DFT results

Pt2 S1 Se3 [P-3m1, trigonal] / SCAN+rVV10 / V/N: 20.8 Å³ per atom
Hf1 Si1 W1 [Pnma, orthorhombic] / LDA / electronic density of states near the Fermi level (within about 0.4 eV): 0.405 states/eV per atom